SevenNet-0 (machine-learned potential) predicts that monoclinic NaCo5O3F5 in Cm, No. 8 (remark: not the ground state) has an arithmetic mean of the Voigt and Reuss shear moduli of 20.90 GPa and a Young's modulus (Voigt–Reuss–Hill average) of 57.52 GPa.
PBEsol predicts that tetragonal HfSnSe4 in I41/a, No. 88 has an energy relative to the R-3m phase of -74.38 meV per atom.